| formula | space group | case | theory | remark | result |
|---|---|---|---|---|---|
| (11-20) 180° domain wall in wurtzite Al0.833Y0.167N | - | the armchair inversion boundary, one random arrangement of 240 sites | LDA on r2SCAN+rVV10 geometries | not checked against measurements | wall energy 246 mJ/m²; mean barrier for the wall to move one step, held flat 231 mJ/m² |
| an extra Ag atom in amorphous SiO2 | - | charge +2, mean over cells' lowest sites | r²SCAN | a learned potential made the glass; an electronic state is unsure | Bader charge of Ag 0.96 e; net spin moment 1 μB |
| diamond cubic Si | - | defect pair of an interstitial O atom and a substitutional Au impurity, charge 0, spin 1/2, about Cs symmetry, nucleus: Si with 4 Si at 2.35 to 2.36 Å, 2.36 Å from the atom with the most spin, mean of 2 alike | DD-PBE0 on HSE06 geometries | - | net spin on the atom (in its Voronoi cell) 0.040 electrons |
| hexagonal La2 Rh1 Si3 | P6/mmm, hexagonal | r2SCAN structure | r²SCAN | - | ballistic conductance per area (across the (0001) plane) 0.262 ×10¹⁵ S/m²; ballistic conductance per area (across the (10-10) plane) 0.215 ×10¹⁵ S/m²; ballistic conductance per area (across the (11-20) plane) 0.219 ×10¹⁵ S/m²; ballistic conductance per area (across the (10-11) plane) 0.261 ×10¹⁵ S/m² |
| single-layer SnS with the SnS structure | - | at -1% biaxial strain, uniform polarization reversal at fixed lattice | r2SCAN+rVV10 | not checked against measurements | switching barrier 79.32 meV per 4-atom cell |
| bare Mo(110) slab | - | reaction Hf(NMe2)4 → Hf(NMe2)3* + NMe2* (Hf(NMe2)4 = tetrakis(dimethylamido)hafnium) at a full inhibitor layer of aniline (bound by aniline → C6H6N* + ½ H2; 2.6 per nm²), 1.54 nm² cell, gas at 10 Pa | transition-state theory on rev-vdW-DF2//r2SCAN+rVV10 | not checked against measurements; from a constrained structure, not a true saddle; the final products' energy is unknown; with estimated vibrations | log10 of the net rate per site in s⁻¹, ignoring competing reactions (150 °C) -36.5; log10 of the net rate per site in s⁻¹, ignoring competing reactions (250 °C) -30.8; log10 of the net rate per site in s⁻¹, ignoring competing reactions (350 °C) -26.8 |
| clean, step-free C40 NbSi2(10-11) surface terminated by Si | - | cut with its top layer 0.67 Å above the next (Si) layer, primitive surface cell | r²SCAN | - | relaxation of the top interlayer spacing (negative if it contracts) 12.4 % |
| WSi2 | I4/mmm | neutral W vacancy, rich limits set by the pure elements or spontaneous vacancies, ignoring other compounds | RPBE on r2SCAN geometries | not checked against measurements; may not be converged with the cell's size | formation energy (W-rich) 2.83 eV; formation energy (Si-rich) 1.92 eV |
| SiIOCH(CH2N(CH3)2)(CH3)* → SiI* + dmap* on the Ni/Si-terminated NiSi(111) surface | - | dmap: 1-dimethylamino-2-propoxide | rev-vdW-DF2 | not checked against measurements | reaction energy (each species adsorbed separately) -0.87 eV |
| polar orthorhombic HfO2 (space group 29) with cation-site Co at 9.38% and compensating O vacancies on 4.69% of the O sublattice | - | stress-free, one quasi-random Hf29Co3O61 cell | HSE06 | - | mean static permittivity (at fixed strain) 21.5; static permittivity along the long axis a (at fixed strain) 18.4; static permittivity along b (at fixed strain) 22.1; static permittivity along the polar axis c (at fixed strain) 23.9 |
| gaseous PdO2 | - | name: palladium dioxide | binary-encounter-Bethe (BEB) theory on Hartree-Fock orbitals with an ωB97M-V threshold | not checked against measurements; its ionization threshold is unsure; Hartree-Fock's electronic state may differ from DFT's; a ground state's spin is unsure; spin-contaminated | electron-impact ionization rate coefficient (Maxwellian electrons, kT = 2 eV) 7.4e-17 m³/s; electron-impact ionization rate coefficient (Maxwellian electrons, kT = 3 eV) 7.5e-16 m³/s; electron-impact ionization rate coefficient (Maxwellian electrons, kT = 5 eV) 5.9e-15 m³/s; electron-impact ionization rate coefficient (Maxwellian electrons, kT = 10 eV) 3.7e-14 m³/s |
| a shorted capacitor of wurtzite Al0.67Sc0.33N (0001) between SrO-ended SrRuO3(001) electrodes | - | 8 cation planes thick, ordered alloy with zigzag chains of the rarer cation, cubic perovskite SrRuO3 strained to fit the film, abrupt single-domain model, polarity named as it started, planes counted from the interface that the polarization points away from | r2SCAN+rVV10 | not checked against measurements; the electrode is strained by up to 6.2%; the film didn't stay uniform, so its phase and any polarization are only the starting ones; an electrode reconstructed | out-of-plane polar cation-anion offset in cation plane 7 0.35 Å; out-of-plane polar cation-anion offset in cation plane 8 0.28 Å |
| a-SiO2 (4.1 OH/nm²) | - | bis(cyclopentadienyl)dimethylhafnium adsorbed on a full inhibitor layer of bis(dimethylamino)dimethylsilane (bound by SiMe2(NMe2)2 + H* → SiC4H12N* + C2H7N; 2.1 per nm²), 1.45 nm² cell | transition-state theory on HSE06-D3(BJ)//r2SCAN+rVV10 | not checked against measurements; one patch of a glass that a learned potential made; the slab has a lower form; with estimated vibrations | Arrhenius activation energy of molecular desorption (250 °C) 0.80 eV; log10 of the rate constant of molecular desorption in s⁻¹ (150 °C) 8.2; log10 of the rate constant of molecular desorption in s⁻¹ (250 °C) 10.0; log10 of the rate constant of molecular desorption in s⁻¹ (350 °C) 11.3 |
| O vacancy with 2 added F atoms near the amorphous SiO2/amorphous InGaZnO4 interface | - | 1.2 Å into the amorphous InGaZnO4 from interface 2 | HSE06 | one site in one model | net spin moment (charge state 0) 0.00 μB |
| 4H-SiC(0001), with one H on each top Si atom, after adsorbing 8.1 H per nm² | - | removal of one surface atom as SiH3(g), 0.98 nm² cell | rev-vdW-DF2//r2SCAN+rVV10 | not checked against measurements; a rebuilt layer, which a real surface needn't reach; an upper bound; on the hexagonally stacked one of this polytype's two terraces | removal energy (at the easiest site found, with any ligands taken from the surface) 3.21 eV |
| otherwise clean pseudomorphic Si0.5Ge0.5(001)-2×1 on Si (−2.0% in-plane strain) | - | reaction GeH2* → GeH* + H* (decomposition of an adsorbed fragment; the group's H moves to a surface Ge atom that is bonded to its site) bridging neighbouring atoms of two dimers in one row (Si and Si), 2.36 nm² cell | HSE06-D3(BJ)//r2SCAN+rVV10 | not checked against measurements; one random arrangement of the alloy | reaction energy (to the product, at the best site found) -0.37 eV |
| P21/c ZrO2 with 18.8% of the cations replaced by Sc, charge-balanced by O vacancies at 4.69% site concentration | - | stress-free, one quasi-random Zr26Sc6O61 cell | r2SCAN+rVV10 | - | monoclinic angle 99.4 degrees; volume per cation site 34.87 Å³ |
| two-atom system of uncharged As and La in free space | - | lowest electronic state found, relative to the separate atoms | scalar-relativistic ωB97M-V | not checked against measurements | interaction energy (0.7 Å apart) 882.7 eV; interaction energy (0.8 Å apart) 530.5 eV; interaction energy (0.9 Å apart) 330.0 eV; interaction energy (1 Å apart) 214.7 eV; interaction energy (1.1 Å apart) 143.9 eV; interaction energy (1.2 Å apart) 97.37 eV |
| amorphous In-Ga-Zn oxide (In:Ga:Zn = 1:2:1) | - | O atom (neighbours Ga at 1.79 Å (which has 4 O), Zn at 1.92 Å (4 O), In at 2.13 Å (5 O); 2.84 Å from the defect) at an O vacancy holding one H (charge +1; as H on metal; the missing O was bonded to 2 In and 1 Ga; nearest metals In at 2.0 Å, In at 2.1 Å, Ga at 3.0 Å, In at 3.3 Å and Zn at 3.3 Å) | r2SCAN ΔSCF | not checked against measurements; a learned potential made the glass; without the cell's charged background, about 0.2 eV higher per unit of positive charge | core-level O 1s binding-energy shift (relative to its element's mean in the defect-free film) 0.30 eV |
| Mo(CO)2 adspecies on the Si termination of Mo3Si(110) | - | - | r2SCAN+rVV10//rev-vdW-DF2 | the same calculation in rev-vdW-DF2 missed its lab check | formation energy (against Mo(s), CH4(g), H2O(g) and H2(g)) 3.65 eV |
| substrate-free HfO2 film 6 cation layers thick, cut parallel to the (-111) plane of the monoclinic P21/c crystal | - | bare, doped with 2 Nd for Hf and 1 O vacancy per 44 Å² cell, dopants in the outermost cation layer | PBEsol on r2SCAN+rVV10 geometries | the same calculation in r2SCAN+rVV10 missed its lab check | segregation energy from the film's middle (negative if favorable) -1.381 eV per Nd |
| single Pt atom on freestanding pristine monolayer MoTe2 in the 1H phase | - | where it lands | r2SCAN+rVV10 | this method missed its lab check | distance from the sheet's mid-plane 2.84 Å |
| cubic Co1 Si2 | Fm-3m, cubic | freestanding 1.84 nm thick membrane with (111) surface orientation, made, 18 atomic layers, both faces Si-terminated and cut 0.77 Å above the next Co layer, with 8.2 N atoms/nm² adsorbed in an ordered layer on the top face, 300 K, current along [1-21] | r²SCAN | not checked against measurements; the adsorbed layer is unstable against desorbing as molecules | ballistic conductance per width 15.6 G₀/nm; ballistic conductance per cross-sectional area 0.659 ×10¹⁵ S/m²; ratio to the bulk's ballistic conductance per area 0.811; ratio to the bulk's conductivity (at the same constant relaxation time) 0.639; ratio to the clean film's ballistic conductance (along the same crystal direction) 0.810 |
| In-Ga-O in the amorphous phase (In:Ga at. ratio 3:1) | - | O atom (bonded to 3 In and 1 Ga at 1.91 to 2.33 Å), defect-free, quenched sample 2 | LAK on r2SCAN geometries | such values missed their lab check; a learned potential made the glass; the sign means little, as η is near 1 | quadrupole coupling C_Q of ¹⁷O 1.68 MHz |